Nd₂CdTe₄ (Fd3̄m, No. 227), temperature: 300 | Boltzmann equation in PET-OMat, on a structure that the potential relaxed and DFT didn't | Tr(κ_L)/3 at room temperature (BTE, ML interatomic potential) 1.23 W m-1 K-1 | maximum directional lattice thermal conductivity κ_lat at room temperature (BTE with MLIP force constants) 1.23 W m-1 K-1 | min. principal κ_L (300 K, BTE, MLIP) 1.23 W m-1 K-1 | max/min LTC anisotropy at room temperature (MLIP-BTE) 1.00 | average lattice thermal conductivity without isotope scattering at room temperature from the Boltzmann transport equation with a machine-learned interatomic potential 1.24 W m-1 K-1 | phonon ⟨Γ/ω⟩ at room temperature (MLIP, BTE) 2.94 %
MgGa2O4 (R3m), temperature: 300 | Boltzmann equation in PET-MAD, on a structure that the potential relaxed and DFT didn't | Tr(κ_L)/3 at room temperature (BTE, ML interatomic potential) 17.51 W m-1 K-1 | average lattice thermal conductivity without isotope scattering at room temperature from the Boltzmann transport equation with a machine-learned interatomic potential 17.70 W m-1 K-1 | phonon ⟨Γ/ω⟩ at room temperature (MLIP, BTE) 1.40 % | κ_C/(κ_P + κ_C) at room temperature (phonon BTE, ML potential) 4.00 % | proportion of heat-carrying phonon scattering due to 4-phonon interactions at room temperature (Peierls-Boltzmann equation, machine-learning force field) 5.0 % | phonon mean free path at 50% cumulative lattice thermal conductivity at room temperature (BTE, machine-learning potential) 118.6 nm; vs lab value: MgGa2O4 (spinel, Fd-3m): thermal conductivity 16.26 W/(m K) (single crystal, 298 K)
Pb₃BiNiNb₃O₁₃ (P1, No. 1), temperature: 300 | Boltzmann equation in PET-OMat, on a structure that the potential relaxed and DFT didn't (remark: without scattering by spins) | Tr(κ_L)/3 at room temperature (BTE, ML interatomic potential) 0.92 W m-1 K-1 | maximum directional lattice thermal conductivity κ_lat at room temperature (BTE with MLIP force constants) 0.98 W m-1 K-1 | min. principal κ_L (300 K, BTE, MLIP) 0.88 W m-1 K-1 | max/min LTC anisotropy at room temperature (MLIP-BTE) 1.11 | average lattice thermal conductivity without isotope scattering at room temperature from the Boltzmann transport equation with a machine-learned interatomic potential 0.92 W m-1 K-1 | aa component of the lattice thermal conductivity tensor at room temperature (phonon Boltzmann equation, ML interatomic potential) 0.97 W m-1 K-1
Ba2Bi2O7 (Imma), temperature: 300 | Boltzmann equation in PET-MAD, on a structure that the potential relaxed and DFT didn't | Tr(κ_L)/3 at room temperature (BTE, ML interatomic potential) 3.20 W m-1 K-1 | maximum directional lattice thermal conductivity κ_lat at room temperature (BTE with MLIP force constants) 3.53 W m-1 K-1 | min. principal κ_L (300 K, BTE, MLIP) 2.58 W m-1 K-1 | max/min LTC anisotropy at room temperature (MLIP-BTE) 1.37 | average lattice thermal conductivity without isotope scattering at room temperature from the Boltzmann transport equation with a machine-learned interatomic potential 3.20 W m-1 K-1 | phonon ⟨Γ/ω⟩ at room temperature (MLIP, BTE) 3.15 %
ordered LuI₀.₅Br₂.₅ (F222, No. 22), temperature: 300 | Boltzmann equation in PET-MAD, on a structure that the potential relaxed and DFT didn't | Tr(κ_L)/3 at room temperature (BTE, ML interatomic potential) 0.47 W m-1 K-1 | maximum directional lattice thermal conductivity κ_lat at room temperature (BTE with MLIP force constants) 0.51 W m-1 K-1 | min. principal κ_L (300 K, BTE, MLIP) 0.43 W m-1 K-1 | max/min LTC anisotropy at room temperature (MLIP-BTE) 1.19 | average lattice thermal conductivity without isotope scattering at room temperature from the Boltzmann transport equation with a machine-learned interatomic potential 0.47 W m-1 K-1 | phonon ⟨Γ/ω⟩ at room temperature (MLIP, BTE) 3.53 %
AcTaO4 (Cmc21), temperature: 300 | Boltzmann equation in PET-MAD, on a structure that the potential relaxed and DFT didn't | Tr(κ_L)/3 at room temperature (BTE, ML interatomic potential) 2.31 W m-1 K-1 | maximum directional lattice thermal conductivity κ_lat at room temperature (BTE with MLIP force constants) 3.88 W m-1 K-1 | min. principal κ_L (300 K, BTE, MLIP) 1.08 W m-1 K-1 | max/min LTC anisotropy at room temperature (MLIP-BTE) 3.58 | average lattice thermal conductivity without isotope scattering at room temperature from the Boltzmann transport equation with a machine-learned interatomic potential 2.31 W m-1 K-1 | phonon ⟨Γ/ω⟩ at room temperature (MLIP, BTE) 4.33 %
CuO (Pm3̄m, No. 221), temperature: 300 | Boltzmann equation in PET-OMat, on a structure that the potential relaxed and DFT didn't | Tr(κ_L)/3 at room temperature (BTE, ML interatomic potential) 6.05 W m-1 K-1 | maximum directional lattice thermal conductivity κ_lat at room temperature (BTE with MLIP force constants) 6.05 W m-1 K-1 | min. principal κ_L (300 K, BTE, MLIP) 6.05 W m-1 K-1 | max/min LTC anisotropy at room temperature (MLIP-BTE) 1.00 | average lattice thermal conductivity without isotope scattering at room temperature from the Boltzmann transport equation with a machine-learned interatomic potential 6.09 W m-1 K-1 | phonon ⟨Γ/ω⟩ at room temperature (MLIP, BTE) 7.76 %; vs lab value: CuO (C2/c): thermal conductivity 17.7 W/(m K) (ceramic, 310.9 K)
CuTiON (R3m, No. 160), temperature: 300 | Boltzmann equation in PET-MAD, on a structure that the potential relaxed and DFT didn't | Tr(κ_L)/3 at room temperature (BTE, ML interatomic potential) 7.83 W m-1 K-1 | maximum directional lattice thermal conductivity κ_lat at room temperature (BTE with MLIP force constants) 11.03 W m-1 K-1 | min. principal κ_L (300 K, BTE, MLIP) 6.24 W m-1 K-1 | max/min LTC anisotropy at room temperature (MLIP-BTE) 1.77 | average lattice thermal conductivity without isotope scattering at room temperature from the Boltzmann transport equation with a machine-learned interatomic potential 7.91 W m-1 K-1 | phonon ⟨Γ/ω⟩ at room temperature (MLIP, BTE) 7.94 %